amorphous InGaZnO4 (a-InGaZnO4), O atom (bonded to 3 In; 1.93 Å from the defect) at interstitial H (charge -1; as a hydroxyl; nearest metals Ga at 2.3 Å, In at 2.8 Å, In at 2.9 Å, In at 3.2 Å and In at 3.3 Å) / LAK on r²SCAN geometries (remark: such values missed their lab check; a learned potential made the glass; it may ionize in a larger cell; metals trap two of the electrons, and in HSE06 such forms are almost never as stable as charge +1) / ¹⁷O quadrupole coupling constant (C_Q) 3.66 MHz